[LAK on r2SCAN geometries] amorphous indium gallium zinc oxide with an atomic ratio of In:Ga:Zn = 3:1:2, O atom (bonded to 2 Ga and 2 Zn; 3.19 Å from the defect) at an O vacancy holding two H (charge 0; as two H on metals; the missing O was bonded to 2 In, 1 Ga and 1 Zn; nearest metals In at 2.0 Å, In at 2.2 Å, Ga at 2.3 Å, Zn at 2.8 Å and Ga at 3.3 Å) (remark: such values missed their lab check; a learned potential made the glass; includes a lasting rearrangement of the glass): oxygen-17 quadrupolar coupling C_Q = -3.81 MHz
[ωB97M-V/SMD//B3LYP-D4] the aqueous cleavage of the Ge-O bond of Ge(OH)3-OSiH3 (a cluster model of SiGe's oxide) by H3PO4, 4 further explicit waters, etchant at 1 mol/L, associative path (remark: this method missed its lab check; the change with temperature is unreliable): Gibbs free energy barrier at 80 °C (largest rise from the reactants or any preceding minimum) = 62.0 kJ/mol, log10(k_Eyring/s⁻¹) per bond at 80 °C with 1 mol/L etchant = 3.7, Gibbs free energy barrier at 160 °C (largest rise from the reactants or any preceding minimum) = 80.6 kJ/mol, log10(k_Eyring/s⁻¹) per bond at 160 °C with 1 mol/L etchant = 3.2
[rev-vdW-DF2//r2SCAN+rVV10] GaN(0001), with three F for every four top Ga atoms, etch step *GaF + *N + HF(g) + H2O(g) → *GaF-F + *N-H + H2O(g), where F is shared with Ga (HF splitting its H-F bond over GaF and N, with H2O as the proton's relay), at a site where one N atom starts bonded to Ga at 1.95, Ga at 1.97, Ga at 1.98, Ga at 1.99 Å, 1.05 nm² cell (remark: not checked against measurements; a barrierless path may exist; a higher saddle may lie on the way; a lower path may exist; other bonds change too; the barrier may be largely the molecule's release from another site; the polar slab has an unscreened field; the saddle covers only a later part of the step): activation barrier relative to the adsorbed state = 2.32 eV, transition state energy with respect to the separated reactants = -0.49 eV
[DFT-HSE06] H_i in a-In-Al-Zn-O (In:Al:Zn = 3:1:2), number of atoms: 154, sample index: 4 (remark: a learned potential made the glass; the activation energy is too high, to judge by measurements on In-Ga-Zn oxides): long-range E_m from the lowest-energy site in the +1 charge state = 1.42 eV